compound & space group & functional & correction by AFQMC to the volume [%] \\
\hline
LiScGe$_{2}$O$_{6}$ & R3, #146 & AFQMC on the volume (against r2SCAN) & 0.0 \\